Computed values

crystal, space group, method, result
triclinic Mn3(PO4)2, P-1, HSE06, calculated E_g 4.6 eV
tetragonal Co3RuAl4, P4/mmm, r²SCAN, magnetization M 0.0 μB per atom
tetragonal TaGaAl2, I4/mmm, r²SCAN, C11 270 GPa; C12 117 GPa; C13 57.2 GPa; C33 306 GPa; C44 106 GPa; C66 151 GPa
monoclinic Cs2AgU2S6, C2/m, r²SCAN+rVV10, U local moment 1.56 μB
Rb4Pa3PuS12, Im-3m, r²SCAN+rVV10, "unsigned on-site spin magnetic moment (Pu, w/ SOC) 3.21 μB"
hexagonal YInAl, P-6m2, r²SCAN, "free-carrier plasma energy without interband screening 4.50 eV; minimum principal-axis bare plasma energy ħω_p,min 3.89 eV; lowest bulk plasmon energy 13.45 eV; absorptance averaged over the solar spectrum in the opaque limit 43 %; luminous transmittance of a 10 nm thick film 18 %; width of the hyperbolic frequency range 0.00 eV"
CeAuSi, P-6m2, r²SCAN, magnetization M 0.4 μB per atom
cubic BiRhSe, P213, r²SCAN, splitting of the top two valence bands 0.29 eV
monoclinic La4NiGa, P21/m, r²SCAN, average Bader volume per La atom 29.2 Å3; average Bader volume per Ni atom 26.6 Å3; average Bader volume per Ga atom 36.5 Å3
orthorhombic Y2ZrCu4Si4, Immm, r²SCAN, "ω_p 3.13 eV; root-mean-square Fermi velocity 4.27 ×10⁵ m/s; electrical resistivity times electron MFP 24.8 ×10⁻¹⁶ Ω m²; lowest plasma frequency ω_p 2.80 eV; ω_p,max 3.41 eV; figure of merit ρλ along the optimal transport axis 23.3 ×10⁻¹⁶ Ω m²"
LiInSeS, I212121, r²SCAN, atomic volume 24 A^3/atom
cubic K2CdVCl6, Fm-3m, r²SCAN+U+rVV10, magnetization M 0.0 μB per atom